Computed values

Cu (Fm-3m), in compression along [110], other stresses relaxed
functional: r²SCAN
remark: past the first instability in r2SCAN
distance between the Cu-Cu neighbours that the load stretches most (at 8% compressive strain): 2.549 Å
distance between the Cu-Cu neighbours that the load stretches most (at 10% compressive strain): 2.556 Å
distance between the Cu-Cu neighbours that the load stretches most (at 12% compressive strain): 2.561 Å
distance between the Cu-Cu neighbours that the load stretches most (at 14% compressive strain): 2.566 Å
distance between the Cu-Cu neighbours that the load stretches most (at 16% compressive strain): 2.570 Å
distance between the Cu-Cu neighbours that the load stretches most (at 18% compressive strain): 2.579 Å